Calculated properties

RPBE on r²SCAN geometries run on Mo3Al [Pm-3n], W migration by the vacancy mechanism, on Mo's site, paired with a vacancy of Mo, rich limits set by the pure elements or spontaneous vacancies, ignoring other compounds (remark: the same calculation in r2SCAN missed its lab check; diffusion in real samples may be far faster) finished: Ea for diffusion, equilibrium cv, Mo-rich = 6.31 eV, Ea for diffusion, equilibrium cv, Al-rich = 6.01 eV
HSE06 hybrid DFT run on cubic Y2O3 [Ia-3], Al on Y's site next to interstitial H, charge 0, spin 1/2, on the Y site with 6 O at a mean 2.28 Å, about C1 symmetry, nucleus: O with 4 Y at 2.25 to 2.29 Å, 2.59 Å from the atom with the most spin (remark: this charge is never the stable one) finished: site-projected net spin of p character (PAW sphere) = 0.032 electrons